First-principles data

[DFT (r2SCAN)] HfTa2C2 (Immm): modulus of rigidity (G) = 145 GPa, Young modulus = 359 GPa
[RPBE] Hf4CN3 (01-18) surface (R-3m): ΔE_CO* (RPBE) = -0.609 eV
[hybrid DFT (HSE06)] Tl2HgSnTe4 (I-42m): valence band complexity factor Nv*K* from HSE06 = 1.3, HSE06 hole effective mass along the lightest direction = 0.39 m₀, HSE06 hole effective mass along the heaviest direction = 1.81 m₀, HSE06 minimum direct VB1–VB2 splitting near the VBM = 0.41 eV, assured valence-band Fermi surface complexity factor Nv*K* from HSE06 = 1.3, assured hole DOS mass mdh calculated with the HSE06 hybrid functional = 0.63 m₀
[DFT (r2SCAN)] Zn3TeS2 (Cc): ρ = 4.82 g/cm3, E_hull (compound itself excluded from the hull) = 42 meV per atom, cohesive energy = 2.90 eV/atom
[hybrid DFT (HSE06)] Zn3TeO6 (R-3): calculated bandgap = 3.38 eV
[r2SCAN+D4] TeSe4 (Cc): formation energy = 0.10 eV/atom
[r2SCAN+rVV10] Ga2CrTe4 (P-3m1) (remark: the magnetic order is undecided): maximum local magnetic moment = 3.59 Bohr magnetons, Js = 0.21 T, modulus of the electron spin polarization P(EF) = 61 %, ferromagnetic stabilization energy relative to the lowest competing magnetic order = 2 meV per magnetic atom
[r2SCAN+D4] zirconium trisulfide (ZrS3) (P2_1/m): E_exf = 16.1 meV/Å², E_exf (no vdW term) = 5.08 meV/Å²